Q: What does r²SCAN+rVV10 give for rhombohedral Bi10 Se3 (R-3m)?
A: The elastic modulus c<sub>11</sub> is 82.4 GPa, the elastic modulus c<sub>12</sub> is 27.6 GPa, the elastic modulus c<sub>13</sub> is 26.5 GPa, the elastic modulus c<sub>33</sub> is 36.3 GPa, the elastic modulus c<sub>44</sub> is 23.2 GPa and the elastic modulus c<sub>14</sub> is 12.8 GPa.